| Compound | System | Theory | Remark | Initial-state O 1s core-level shift (CLS) from the mean O binding energy in the defect-free film [eV] | Initial-state chemical shift of the O 1s XPS binding energy from the same atom's defect-free value [eV] |
|---|---|---|---|---|---|
| amorphous phase of InGaZnO4 (270 K/ps quench) | O atom (bonded to 2 In and 1 Ga; 3.64 Å from the defect) at an O vacancy (charge +2; the missing O was bonded to 2 In and 1 Ga; nearest metals Ga at 2.1 Å, In at 2.4 Å, In at 2.8 Å, Ga at 3.5 Å and In at 3.8 Å) | r2SCAN meta-GGA | not checked against measurements; a learned potential made the glass; includes a lasting rearrangement of the glass; without the cell's charged background, about 0.2 eV higher per unit of positive charge; with the core hole its sign may differ | -0.13 | -0.02 |